{"formula": "Cu₇AgO₄", "sg": "C2/m", "xc": "r²SCAN", "remark": "doubtful: the cell and its end members may not have kept one structure", "energy of mixing ΔE_mix (reference states: Cu₂O and Ag₂O, both in space group Cmcm) [meV per atom]": 5.385}
{"formula": "Ti₂ZrC₃", "sg": "Immm", "case": "lattice parameters set to Ti₂VC₃ values", "xc": "r²SCAN", "theoretical energy gap [eV]": 0.00}
{"formula": "OsHBr₆", "sg": "C2/m", "case": "at 8 GPa", "xc": "PET-OMat-S+D3(BJ) (machine-learned potential)", "cell volume per atom [A^3/atom]": 20.2}
{"formula": "Ti₂TaSn", "sg": "Cmcm", "xc": "MACE-MPA-0 (machine-learned potential)", "minimum optical phonon frequency ω_min at the Γ point (imaginary modes negative) [cm⁻¹]": 86.50}
{"formula": "La₂AlIn₃Te₆", "sg": "Cm", "xc": "GGA-PBEsol", "Debye characteristic temperature from elastic data [K]": 153.7}
{"formula": "Ca₂In₄SO₇", "sg": "R3m", "xc": "DSH", "theoretical energy gap [eV]": 3.63}
{"formula": "Ca2CuN2", "sg": "C2/m", "xc": "GGA-PBEsol", "remark": "without LO-TO splitting", "highest optical phonon frequency at Γ [cm⁻¹]": 631}
{"formula": "Ta₂TiSi₃C₆", "sg": "P3m1", "xc": "GGA-PBEsol", "N(E) within ~0.4 eV of EF [states/eV per atom]": 0.310, "Voigt–Reuss–Hill shear modulus [GPa]": 83.28, "VRH-averaged elastic modulus E [GPa]": 220.0, "elastic constant C11 [GPa]": 371.8, "elastic constant C12 [GPa]": 122.0, "elastic constant C13 [GPa]": 123.5}
{"formula": "VPtNi", "sg": "P6̄m2", "xc": "vdW-DF", "cell volume per atom [A^3/atom]": 13.8}
{"formula": "FrK₃I₄", "sg": "Cmmm", "xc": "HISS+SOC", "cell volume per atom [A^3/atom]": 49.3}
{"formula": "In₄P₃Sb", "sg": "P4̄3m", "xc": "r²SCAN", "minimum optical phonon frequency ω_min at the Γ point (imaginary modes negative) [cm⁻¹]": 57.52, "average lattice thermal conductivity at room temperature [W/mK]": 20.00, "direction-averaged lattice contribution to the thermal conductivity at room temperature with every element isotopically pure [W/mK]": 20.11}
{"formula": "WTi₄C₅", "sg": "I4/m", "xc": "GGA-PBEsol", "theoretical energy gap [eV]": 0.00}
{"formula": "KBr3", "sg": "P-1", "xc": "DFT-LDA", "heat of formation [eV per atom]": -1.27}
{"formula": "BaCdCO₃F₂", "sg": "P6₃/m", "xc": "r²SCAN+D4", "cell volume per atom [A^3/atom]": 13.3}
{"formula": "La₂AsTe", "sg": "R3m", "xc": "HSE", "remark": "doubtful: it includes the strain energy of another functional's geometry", "heat of formation [eV per atom]": -1.83}
{"formula": "ScCuO₂", "sg": "C2/m", "xc": "PET-MAD-S 1.6 (machine-learned potential)", "average lattice thermal conductivity at room temperature [W/mK]": 30.01, "direction-averaged lattice contribution to the thermal conductivity at room temperature with every element isotopically pure [W/mK]": 30.65}